Simulation summary

r2SCAN meta-GGA run on amorphous Co0.7Hf0.18Fe0.12 (remark: a learned potential made the glass) finished: material density = 10.41 g/cc, average coordination number = 12.5, average bond distance = 2.629 Å, ΔE_form = -0.0469 eV per atom
r2SCAN meta-GGA run on amorphous Hf0.78La0.17Mg0.05O1.86 (remark: a learned potential made the glass) finished: static dielectric constant ε_0 = 20.1
r2SCAN with HSE06's shift run on amorphous In0.75Si0.19Sn0.06O1.625 (remark: a learned potential made the glass) finished: calculated Tauc gap = 2.44 eV, n at 633 nm = 2.016
r2SCAN with HSE06's shift run on amorphous 97.4HfO2–2.6Ta2O5 (mol%) (remark: a learned potential made the glass) finished: calculated Tauc gap = 5.36 eV, n at 633 nm = 2.096
r2SCAN meta-GGA run on amorphous La0.88Nb0.12O1.62 (remark: a learned potential made the glass) finished: static dielectric constant ε_0 = 26.7
r2SCAN with HSE06's shift run on amorphous Sb39As23Se38 (remark: a learned potential made the glass) finished: n at 1550 nm = 4.296
r2SCAN with HSE06's shift run on amorphous Si92B8 oxynitride with 80% N (remark: a learned potential made the glass) finished: calculated Tauc gap = 4.75 eV, n at 633 nm = 1.919
r2SCAN+rVV10 run on amorphous silicon aluminum boron strontium oxynitride (Al/(Si+Al+B+Sr) = 0.15, B/(Si+Al+B+Sr) = 0.14, Sr/(Si+Al+B+Sr) = 0.13, N/(N+O) = 0.58) (remark: a learned potential made the glass) finished: material density = 3.019 g/cc, modulus of elasticity = 138 GPa, average cation CN = 4.30, average bond distance = 1.917 Å, ΔE_form = -1.89 eV per atom
r2SCAN+rVV10 run on amorphous Ge0.16Sb0.28Te0.27Se0.29 (remark: a learned potential made the glass) finished: material density = 5.393 g/cc, modulus of elasticity = 22.0 GPa, average coordination number = 2.72, average bond distance = 2.704 Å, ΔE_form = -0.0749 eV per atom
r2SCAN meta-GGA run on amorphous Zr0.69Al0.18Ta0.13O1.975 (remark: a learned potential made the glass) finished: static dielectric constant ε_0 = 20.8
r2SCAN meta-GGA run on amorphous W–N (60 at.% W and 40 at.% N) (remark: a learned potential made the glass) finished: material density = 14.88 g/cc, average coordination number = 8.64, average bond distance = 2.567 Å, ΔE_form = -0.00990 eV per atom
r2SCAN+rVV10 run on amorphous Si–C (58 at.% Si and 42 at.% C, 2.481 g/cm3) (remark: a learned potential made the glass) finished: modulus of elasticity = 194 GPa, average bond distance = 2.005 Å, ΔE_form = 0.272 eV per atom, P = -8.6 GPa